Calculations on wurtzstannite CZTS with GW (G0W0@r²SCAN) yield a calculated energy gap between occupied and unoccupied states of 0.487 eV.
With optPBE-vdW, we obtain for Cd₂HgSeTe₂ (Cm, #8) a calculated energy gap between occupied and unoccupied states of 0.074 eV.
Calculations on CdHg₂ZnS₄ (R3m, #160) with vdW-DF3-opt1 yield a calculated energy gap between occupied and unoccupied states of 0.070 eV.
With WC, we obtain for a neutral Pb antisite on the Se site (Pb_Se) (next to 6 Sn) in Pb₃Sn₃S₄Se₂ (P3m1, #156) (36 atoms per supercell) a calculated energy gap between occupied and unoccupied states of 0.000 eV.
With HSE06 hybrid DFT, we obtain for Te-site P (P_Te) in Hg₂STe (P4̄m2, #115) (1 out of 8) a calculated energy gap between occupied and unoccupied states of 0.000 eV.
With DFT-LDA, we obtain for Sb-site As (As_Sb) (site 4 of 6) in In₅Al₃Sb₈ (Amm2, #38) (1 out of 16) a calculated energy gap between occupied and unoccupied states of 0.050 eV.
Calculations on Bi substituting for Te in Cs2PdSeTe (Cm) (1 in 7) with vdW-DF2 yield a calculated energy gap between occupied and unoccupied states of 0.082 eV.
Calculations on Ti-site Zn (Zn_Ti) in trititanium aluminide (P6₃/mmc, #194) (1 out of 18) with DFT-LDA yield a calculated energy gap between occupied and unoccupied states of 0.000 eV.
With DFT-LDA, we obtain for a neutral Sb-site vacancy (V_Sb) (site 4 of 7) in InGa₃Al₃Sb₇ (P1, #1) (28 atoms per supercell) a calculated energy gap between occupied and unoccupied states of 0.000 eV.
With HSE06 hybrid DFT, we obtain for Zn-site Ni (Ni_Zn) in chalcopyrite zinc silicon arsenide (1 out of 8) a calculated energy gap between occupied and unoccupied states of 0.000 eV, a net μ_spin per cell of 2 Bohr magnetons and a largest local spin magnetic moment μ_spin of 1.117 Bohr magnetons.
Calculations on a neutral Ga-site vacancy (V_Ga) (site 4 of 6) in InGa₆As₃Sb₄ (Imm2, #44) (28 atoms per supercell) with DFT-LDA yield a calculated energy gap between occupied and unoccupied states of 0.000 eV.
Calculations on Zn substituting for Ga (site 1 of 5) in Ga5AlN5As (P3m1) (1 in 20) with DFT (PBEsol) yield a calculated energy gap between occupied and unoccupied states of 0.000 eV.
Calculations on Sn-site Sb (Sb_Sn) in SnGeBi₂Se₅ (Cm, #8) (1 out of 4) with HSE06 hybrid DFT yield a calculated energy gap between occupied and unoccupied states of 0.000 eV.
Calculations on Cr substituting for Si in In2Si2O7 (Fd-3m) (1 in 8) with HSE06 hybrid DFT yield a calculated energy gap between occupied and unoccupied states of 2.316 eV, a net μ_spin per cell of 2 Bohr magnetons and a largest local spin magnetic moment μ_spin of 1.791 Bohr magnetons.
With DFT (PBEsol), we obtain for Si-site Rh (Rh_Si) (site 2 of 3) in barium disilicide (Pnma, #62) (1 out of 16) a calculated energy gap between occupied and unoccupied states of 0.000 eV.
With revPBE0, we obtain for a neutral Al-site vacancy (V_Al) (site 2 of 5) in InAl₇N₈ (Cm, #8) (32 atoms per supercell) a calculated energy gap between occupied and unoccupied states of 2.107 eV, a net μ_spin per cell of 1 Bohr magnetons and a largest local spin magnetic moment μ_spin of 0.548 Bohr magnetons.
With HSE06 hybrid DFT, we obtain for a neutral Si-site vacancy (V_Si) (site 7 of 8) in SnSi₈C (P1, #1) (30 atoms per supercell) a calculated energy gap between occupied and unoccupied states of 0.000 eV.
With HSE06 hybrid DFT, we obtain for Sn-site Ga (Ga_Sn) in Y₄CSn₂ (I4/mmm, #139) (1 out of 10) a calculated energy gap between occupied and unoccupied states of 0.000 eV.
With HSE06 hybrid DFT, we obtain for In-site Cd (Cd_In) in TlSe-type InGaTe₂ (I4/mcm, #140) (1 out of 8) a calculated energy gap between occupied and unoccupied states of 0.000 eV.
With DFT (PBEsol), we obtain for P-site C (C_P) in Ga₃Al₃N₄P₂ (P4̄m2, #115) (1 out of 8) a calculated energy gap between occupied and unoccupied states of 0.000 eV.
With HSE06 hybrid DFT, we obtain for Sn-site Mo (Mo_Sn) in L12 Pd₃Sn (Pm3̄m, #221) (1 out of 8) (remark: doubtful: the moment doesn't fit the electron count, so bands are partly filled on this k-mesh) a calculated energy gap between occupied and unoccupied states of 0.000 eV, a net μ_spin per cell of 2.25 Bohr magnetons and a largest local spin magnetic moment μ_spin of 1.801 Bohr magnetons.
With BEEF-vdW, we obtain for Zr-site Re (Re_Zr) in c-zirconium(IV) nitride (1 out of 12) a calculated energy gap between occupied and unoccupied states of 0.000 eV.
With rev-vdW-DF2, we obtain for Se-site Cd (Cd_Se) in β-indium monoselenide (1 out of 16) a calculated energy gap between occupied and unoccupied states of 0.000 eV.
With WC, we obtain for Se substituting for P in In5P2AsSb2 (Cm) (1 in 6) a calculated energy gap between occupied and unoccupied states of 0.000 eV.
Calculations on Se-site I (I_Se) (site 3 of 3) in Tl₂SiSe₃ (P1̄, #2) (x_I = 5.56%) with HSE06 hybrid DFT yield a calculated energy gap between occupied and unoccupied states of 1.269 eV, a net μ_spin per cell of 1 Bohr magnetons and a largest local spin magnetic moment μ_spin of 0.247 Bohr magnetons.
Calculations on Se-site P (P_Se) (next to 3 Sb) in Ge₂Sb₄Se₃Te₅ (Cm, #8) (1 out of 9) with rVV10 yield a calculated energy gap between occupied and unoccupied states of 0.000 eV.
With BEEF-vdW, we obtain for Al substituting for Sn in TiSnTe4 (I-4) (1 in 5) a calculated energy gap between occupied and unoccupied states of 0.000 eV.
With HSE06 hybrid DFT, we obtain for As-site Se (Se_As) (site 1 of 3) in AgGe₂As₃ (Cc, #9) (1 out of 18) a calculated energy gap between occupied and unoccupied states of 0.000 eV.
With DFT-LDA, we obtain for a neutral K-site vacancy (V_K) (10-fold site) in K₃MnH₅ (I4/mcm, #140) (36 atoms per supercell) (remark: not the ground state) a calculated energy gap between occupied and unoccupied states of 0.000 eV.
With HSE06 hybrid DFT, we obtain for a neutral Na interstitial in Rb3NaRu2O8 (P-3m1) (28-atom cell) a calculated energy gap between occupied and unoccupied states of 0.710 eV, a net μ_spin per cell of 7 Bohr magnetons and a largest local spin magnetic moment μ_spin of 0.936 Bohr magnetons.
With HSE06 hybrid DFT, we obtain for a neutral Sn interstitial (Snᵢ) in SrMnSn (P4/nmm, #129) (24 atoms per supercell) a calculated energy gap between occupied and unoccupied states of 0.139 eV, a net μ_spin per cell of 0.000 Bohr magnetons and a largest local spin magnetic moment μ_spin of 4.501 Bohr magnetons.
With M08-SO, we obtain for a neutral As-site vacancy (V_As) in Ga₃P₂As (P6₃mc, #186) (36 atoms per supercell) a calculated energy gap between occupied and unoccupied states of 0.000 eV and a largest local spin magnetic moment μ_spin of 0.153 Bohr magnetons.